Simulation summary

Ti₅TaN₆ (C2/m) was studied in PBEsol, where its average volume per atom equals 10 Å3/atom.

Silver incorporated on the copper sublattice (next to 8 Cu and 4 Rh) in RhNiCu₆ (P4/mmm) (1 in 24) was studied in r2SCAN, where its unit-cell edge length a equals 3.647 Å, its c equals 7.114 Å, its mean distance between the dopant and its 12 nearest neighbours equals 2.640 Å and its lattice volume change on a per-atom basis equals 1.595 %.

NbWMn₄ (P3̄m1) was studied in PBEsol, where its bulk modulus K equals 295 GPa.

The (010) surface of Cd5SeTe4 (Imm2) (11.3 Å film) was studied in HISS, where its CBM depth below vacuum equals 3.8 eV.

Within r2SCAN, nickel incorporated on the cobalt sublattice (8-fold site) in Fe₂Co₃ (I4/mmm) (1 in 15) is found to have an electronic density of states near the Fermi level (within about 0.4 eV) of 0.498 states/eV per atom, a spin polarisation of the electronic states near the Fermi level of -45.19 %, a total spin magnetic moment of the cell of 55.54 Bohr magnetons and a maximum site-projected spin moment of 3.039 Bohr magnetons.

Within PBEsol, a (100)-oriented SrNbIr surface (P4/nmm) (4.5 Å film) is found to have a surface energy per unit area of 1.3 J/m².

Within HSE06, a (110)-oriented IrRhIn₂ surface (Fm3̄m) (11.3 Å film) (remark: doubtful: it includes the strain energy of another functional's geometry) is found to have a surface energy per unit area of 1.2 J/m².

The (0001) surface of TiZn6 (R-3m) (20.7 Å film) was studied in PBEsol, where its calculated band gap equals 0.0 eV.